DFT results

Compound	Symmetry	Theory	Result	lab value
HfGa2	I41/amd, No. 141	DFT-r2SCAN	density 10.24 g/cm³; energy above competing phases -6 meV/atom; cohesive energy 4.51 eV/atom; states at Fermi level 0.29 per eV per atom	-
CaLuO(BO3)	Pnma, No. 62	r2SCAN+rVV10	density 5.64 g/cm³; energy above competing phases -6 meV/atom; cohesive energy 6.92 eV/atom	-
SrRh2	Fd-3m, No. 227	DFT-r2SCAN	density 8.56 g/cm³; energy above competing phases -57 meV/atom; cohesive energy 4.49 eV/atom; states at Fermi level 0.81 per eV per atom	density = 8.605 g/cm³ (Cu2Mg type (C15))
LaRh3B2	P6/mmm	DFT-r2SCAN	density 9.52 g/cm³; energy above competing phases 21 meV/atom; cohesive energy 6.14 eV/atom; states at Fermi level 0.48 per eV per atom	-
In3SnBr5	P21/m	r2SCAN+rVV10	density 4.96 g/cm³; energy above competing phases 31 meV/atom; cohesive energy 2.84 eV/atom	-
K2HfTeO6	Fm-3m, No. 225	DFT-r2SCAN	density 6.24 g/cm³; energy above competing phases -55 meV/atom; cohesive energy 5.03 eV/atom	-
ZrSiTe	Cmcm	DFT-PBE	density 5.40 g/cm³; cohesive energy 5.20 eV/atom; states at Fermi level 0.26 per eV per atom	ZrSiTe (tetragonal, P4/nmm): density = 6.309 g/cm³ (X-ray density from lattice parameters)
LaYNi3	Cmc21, No. 36	DFT-r2SCAN	density 7.39 g/cm³; energy above competing phases 32 meV/atom; cohesive energy 4.70 eV/atom; states at Fermi level 0.63 per eV per atom	-
Pt3Al	P4/mbm	DFT-r2SCAN	density 17.23 g/cm³; energy above competing phases -37 meV/atom; cohesive energy 5.89 eV/atom; states at Fermi level 0.51 per eV per atom	Pt3Al (phase not stated): density = 17.453 g/cm³ (X-ray)
TlBi2ReO8	C2/m, No. 12	DFT-r2SCAN	density 8.62 g/cm³; energy above competing phases 36 meV/atom; cohesive energy 4.45 eV/atom	-
TiV2C	I4/mmm, No. 139	r2SCAN+rVV10	density 5.69 g/cm³; cohesive energy 6.12 eV/atom; states at Fermi level 0.82 per eV per atom	-
LuRhBi	F-43m	r2SCAN+rVV10	density 11.69 g/cm³; cohesive energy 5.12 eV/atom; states at Fermi level 0.817 per eV per atom	-
Na3ScBr6	R3, No. 146	r2SCAN+rVV10	density 3.48 g/cm³; energy above competing phases 18 meV/atom; cohesive energy 3.49 eV/atom	-
CrSBr	Pmmn	r2SCAN+rVV10	density 4.09 g/cm³; energy above competing phases -3 meV/atom; cohesive energy 3.84 eV/atom	density = 4.099 g/cm³ (single crystal, 294 K, X-ray density, single-crystal X-ray diffraction)
BiTaBr6	P-6m2, No. 187	optB86b-vdW	density 4.03 g/cm³; energy above competing phases 287 meV/atom; states at Fermi level 0.32 per eV per atom	-
Pd3ThTe4	Pm-3n	r2SCAN+rVV10	density 8.43 g/cm³; energy above competing phases 126 meV/atom; cohesive energy 4.36 eV/atom; states at Fermi level 0.35 per eV per atom	-